Calculated properties

According to hybrid DFT (HSE06), a near-interface Si dangling bond with three Si back-bonds at HfO2/Si(001) (0.6 Å into the Si from interface 1, the upper (001) face of Si against HfO2, total charge -1, reaction: Si-H + H in a bond of the channel → bare Si + H2) (remark: one path at one site in one model; the products have a lower arrangement; this method missed its lab check) has an energy of the final state relative to the neutral dangling bond alone, H2 in the gas and an electron at the conduction edge of Si of 0.27 eV.